Computed values

Sc5Ga2Te (space group Fmmm), Vac_{Ga}^{0} center, 32-atom supercell, elemental reference states
functional: GGA-PBEsol
formation energy: 2.35 eV

FeNi2 (space group Cmcm)
functional: GGA-PBEsol
incompressibility: 217 GPa

InGa4Al3P8 (space group Pm), Sn_{Ga} center (site 3 of 3), sublattice concentration 1/8
functional: GGA-PBEsol
calculated maximum bandgap in the neighbourhood of the Fermi energy: 1.167 eV
calculated occupied-unoccupied gap: 0.000 eV

Mn3Pt5 (space group P2/m), H_{i}^{0} center, 32 atoms per supercell
functional: GGA-PBEsol
maximum host-atom displacement Δr_max: 0.070 Å

Ti4C3O (space group Cmmm), Ge substituting for C (site 2 of 2), 1 in 12
functional: r2SCAN+SOC
N(E) within ~0.4 eV of E_F: 0.337 states/eV per atom

V8W(101) surface (space group I4/mmm), 11.3 Å thick film
functional: r2SCAN+SOC
N(E) within ~0.2 eV of E_F: 1.250 states/eV per atom

TiAuZn2 (space group Fm-3m)
functional: PET-OMAD-S (machine-learned potential)
modulus of rigidity (Hill average): 46.44 GPa
VRH-averaged elastic modulus E: 124.9 GPa
C11: 161.4 GPa
C12: 120.1 GPa
C44: 79.13 GPa
ν_H: 0.344

Hf5TaRu6 (space group Immm), Vac_{Hf}^{0} center (site 3 of 3), 24 atoms per supercell
functional: HSE
N(E) within ~0.4 eV of E_F: 0.176 states/eV per atom

Zr2V3Ir (space group R-3m)
functional: r²SCAN
length of lattice vector a: 5.181 Å
lattice parameter c: 12.78 Å

Ga3BN3P (space group P3m1)
functional: GGA-PBEsol
mean atomic volume: 11.5 A^3/atom

SbI3Cl8 (space group P-1), Se_{I} center (next to 2 I), dopant: Se, 11.1%
functional: r2SCAN+D3(BJ)
mean distance between the dopant and its 2 nearest neighbours: 2.456 Å
ΔV_atom/V_atom: 1.456 %

ScRuNiZn (space group F-43m), Hf substituting for Sc, 1 in 8
functional: HSE12s
N(E) within ~0.4 eV of E_F: 0.377 states/eV per atom

SnSiGe2 (space group Pm), Vac_{Sn}^{0} center (next to 3 Ge and 1 Sn), 32-atom supercell, elemental reference states
functional: DFT-LDA
remark: doubtful: it includes the strain energy of another functional's geometry
formation energy: 2.69 eV

Cs2SrZn2Se4(010) surface (space group C2/m), 8.4 Å thick film
functional: HSE
calculated E_gap: 2.23 eV

Fe11Si5 (space group Pm-3m)
functional: MS-B86bl
N(E) within ~0.4 eV of E_F: 0.609 states/eV per atom
degree of spin polarisation around E_F: 61.97 %
largest single-site spin moment (m_max): 2.750 μB

Rb2TiF5 (space group Immm)
functional: DFT-LDA
N(E) within ~0.2 eV of E_F: 0.503 states/eV per atom
degree of spin polarisation around E_F: 100 %
largest single-site spin moment (m_max): 0.888 μB

YScAs(100) surface (space group P4/nmm), 8.1 Å thick film
functional: MS-PBEl
remark: doubtful: it includes the strain energy of another functional's geometry
surface formation energy: 1.14 J/m^2

TlI3 (space group Pnma)
functional: HSE
mean atomic volume: 43.3 A^3/atom

Pd3Al (space group I4/mcm), (101) surface, 4.4 Å film
functional: HSE
calculated E_gap: 0.00 eV

Cs3SO4F (space group P-43m), Se substituting for F, 1 in 4
functional: DFT-LDA
remark: doubtful: it includes the strain energy of another functional's geometry
ΔE_sub: 6.35 eV

TaNbSe8 (space group P422), S_{Se} center, dopant: S, 6.25%
functional: r²SCAN
remark: doubtful: the cells may differ in a second way, such as a distortion that only some of them made, so their differences needn't come from the stated change
N(E) within ~0.4 eV of E_F: 0.253 states/eV per atom

Pt3Pd3GeSi2 (space group P3), Ge_{Pt}^{0} center, 27 atoms per supercell
functional: HSE
N(E) within ~0.4 eV of E_F: 0.203 states/eV per atom

In7P4As2Sb (space group Imm2), Cd substituting for In (site 6 of 7), 1 in 14
functional: r²SCAN
ΔE_sub: 0.92 eV

SrGaTaO5(010) surface (space group C2/c), 9.2 Å thick film
functional: r²SCAN
surface formation energy: 2.36 J/m^2

Hf2RuRh(110) surface (space group Fm-3m), 9.1 Å thick film
functional: BEEF-vdW
electron work function: 4.40 eV

VOF2 (space group Cc), Cr_{V} center, sublattice concentration 1/8
functional: GGA-PBEsol
calculated occupied-unoccupied gap: 0.000 eV

SrMg2Au(110) surface (space group Cmcm), 12.3 Å thick film
functional: r²SCAN
average nearest-neighbor distance ⟨d_NN⟩: 2.861 Å
height difference between the highest and lowest nuclei in the film: 10.82 Å
minimum nearest-neighbour distance: 2.708 Å

Rb2NaCuF6 (space group Fm-3m)
functional: GGA-PBEsol
incompressibility: 45 GPa

RuCu(11-20) surface (space group P-6m2), 7.8 Å thick film
functional: r2SCAN+rVV10
remark: doubtful: it includes the strain energy of another functional's geometry
surface formation energy: 2.51 J/m^2

AgIn6Bi (space group P4/mmm)
functional: HSE
N(E) within ~0.4 eV of E_F: 0.372 states/eV per atom

Mg2SnSiAs4 (space group I-4)
functional: GGA-PBEsol
incompressibility: 56 GPa

Rh2Pt3 (space group I4/mmm), Vac_{Rh}^{0} center, 45 atoms per supercell
functional: r2SCAN+SOC
N(E) within ~0.4 eV of E_F: 1.438 states/eV per atom